DFT results

PW6B95-D3(BJ)//ωB97X-D3(BJ) gives the metathesis reaction InF3 + SiH(CH3)3 → InHF2 + SiF(CH3)3 in the gas phase (remark: not checked against measurements) a reaction enthalpy at 298 K of -139.4 kJ/mol.

r2SCAN gives an O atom (bonded to 2 In and 1 Ga; 3.67 Å from the defect) at interstitial H (charge -1; as a hydroxyl; nearest metals Ga at 2.4 Å, In at 2.7 Å, In at 2.8 Å, Ga at 3.0 Å and Ga at 3.1 Å) in a-InGaO (In:Ga = 1:1) (remark: such values missed their lab check; a learned potential made the glass; it may ionize in a larger cell; metals trap two of the electrons, and in HSE06 such forms are almost never as stable as charge +1) a quadrupole coupling C_Q of ¹⁷O of 4.14 MHz and a field-gradient asymmetry η of 0.64.

RPBE//rev-vdW-DF2 gives the reaction Rh(C2H4)2(acac)* → Rh(C2H4)(acac)* + C2H4* on Rh(211) precovered with 11.2 H per nm² (1.78 nm² cell, acac: acetylacetonate) (remark: DFT didn't follow the whole path; the reactant is unbound in this method, so this means little) an activation barrier from the adsorbed reactant of 0.24 eV.

r2SCAN+rVV10 predicts that HCOOH/GaN(0001) with NH2 and NH3 on the top-layer Ga atoms in a 3:1 ratio (coverage 0.95 per nm², reacted: split into CHO2 (unbound) and H (on N), 1 O-H bond opened) (remark: not checked against measurements; the slab has an unscreened polarization field; other products may be lower) has a reactive adsorption energy from the gas (negative if exothermic) of -0.88 eV.

DD-RSH-CAM gives bismuth on the phosphorus site in ordered Ga0.75Al0.25P (space group #215) (an ordered alloy) an only stable charge of 0.00 e.

HSE06 at r2SCAN's lattice predicts that a defect pair of interstitial hydrogen and strontium on the hafnium site in ferroelectric orthorhombic HfO2 (charge -3, C1 symmetry, local vibrational mode: the highest of 3) has a harmonic wavenumber of 1471 cm-1.

TASK on r2SCAN geometries predicts that Se-doped InN (P63mc, 1.39% of N sites substituted, 4.5×10²⁰ cm⁻³) (periodic array of neutral dopants, at the undoped r2SCAN lattice, no spin-orbit coupling) (remark: the same calculation in HSE06 missed its lab check) has a rise of the absorption edge (undoped host with as many electrons in rigid bands) of 1.279 eV, an optical effective mass (undoped host with as many electrons in rigid bands) of 0.308 m_e and a unscreened plasma energy (undoped host with as many electrons in rigid bands) of 1.41 eV.

DD-RSH-CAM gives magnesium on the barium site in rhombohedral BaTiO3 a distance from the Mg atom to its nearest neighbour, O (charge +2) of 2.00 Å, a displacement of the Mg atom from the lattice site (charge +2) of 0.85 Å, a distance from the Mg atom to its nearest neighbour, O (charge 0) of 2.02 Å and a displacement of the Mg atom from the lattice site (charge 0) of 1.11 Å.

PBEsol gives the band of the bend of CH bonded to two C and Ru (mixed with the C-C stretch of CH bonded to two C and Ru; the 5th highest in wavenumber of 7 such; 2 modes per cell) at the reacting site after the step RuCp2 → Ru(C5H5)* + C5H5* on Ru(0001) with 0.25 ML of O in hcp hollows, (2×2) (1.0 nm² cell) (remark: not checked against measurements; the product may have lower forms) an infrared intensity (per cell, field normal to the surface) of 0.1 km/mol.

r2SCAN+rVV10 gives H at an interstitial site near the interface between the MoS2 monolayer and its amorphous Al2O3 overlayer (0.1 Å into the monolayer MoS2 from interface 2, bonded to 1 O at charge +1, bonded to 1 Al at charge -1, Fermi level at the VBM of monolayer MoS2, against H2 molecules) (remark: one site in one model; includes a wider rearrangement of the stack; its depth differs with its charge; not checked against measurements) a formation energy (charge +1) of -3.32 eV.

r2SCAN gives zinc on the gallium sublattice at the Ga-core 30° Shockley partial dislocation in GaP (space group #216) (Burgers vector 1/6⟨112⟩, line along ⟨110⟩, glide plane (111), core structure: glide set, with its core atoms paired along the line, one defect per 15.4 Å of line) (remark: this method missed its lab check in Si; includes the potential of a charged line, which depends on the cell) a binding energy to the dislocation (positive if they attract, charge -1) of -0.01 eV.

rev-vdW-DF2 predicts that BHBr2(ads) → BBr2(ads) + H(ads) on the Mo(111) surface (remark: not checked against measurements) has a reaction energy (each species adsorbed separately) of 0.41 eV.